DD-RSH-CAM run on zinc-blende GeSi, potassium atom occupying a germanium lattice site (K_Ge) finished: distance from the K atom to its nearest neighbour, Si (charge -1) = 2.77 Å, displacement of the K atom from the lattice site (charge -1) = 1.40 Å